HgZnSeTe in R3m, (11-20) surface, thickness t = 8.6 Å
functional: r²SCAN
electron affinity: 4.25 eV

Mo2S3Se in Cm, two-dimensional structure, 2-layer
functional: PBE+D3(BJ)
remark: doubtful
electron affinity: 4.66 eV

SiGeO4 in Cmmm, (010) surface, thickness t = 12.4 Å
functional: HSE06@PBE
electron affinity: 5.28 eV

In2PBr in Pmn21, (100) surface, 6.2 Å film
functional: RPBE
electron affinity: 4.17 eV